First-principles data

PBEsol gives ZrO₂ in the tetragonal P42/nmc phase with 12.5% cerium substitution on the cation sublattice (clamped to the polar phase's (001) plane at 0% biaxial strain, in its own lowest orientation, one quasi-random Zr28Ce4O64 cell) (remark: not checked against measurements) a shortest pseudocubic lattice parameter of 5.102 angstrom, an intermediate pseudocubic lattice parameter of 5.104 angstrom and a largest of the three pseudocubic cell lengths of 5.290 angstrom.

r²SCAN gives monoclinic (P21/c) ZrO2 with Ba on 3.12% of the cation sites and compensating vacancies on 1.56% of the O sites (clamped to the polar phase's (001) plane at -2% biaxial strain, in its own lowest orientation, one quasi-random Zr31BaO63 cell) (remark: not checked against measurements) a shortest pseudocubic lattice parameter of 4.973 angstrom, an intermediate pseudocubic lattice parameter of 5.202 angstrom and a largest of the three pseudocubic cell lengths of 5.400 angstrom.

HSE06 predicts that monoclinic (P21/c) HfO2 with Ti on 18.8% of the cation sites (stress-free, one quasi-random Hf26Ti6O64 cell) (remark: not checked against measurements) has a shortest pseudocubic lattice parameter of 5.074 angstrom, an intermediate pseudocubic lattice parameter of 5.117 angstrom and a largest of the three pseudocubic cell lengths of 5.280 angstrom.

HSE06 gives ZrO₂ in the tetragonal P42/nmc phase with 3.12% titanium substitution on the cation sublattice (stress-free, one quasi-random Zr31TiO64 cell) (remark: not checked against measurements) a shortest pseudocubic lattice parameter of 5.070 angstrom, an intermediate pseudocubic lattice parameter of 5.070 angstrom and a largest of the three pseudocubic cell lengths of 5.201 angstrom.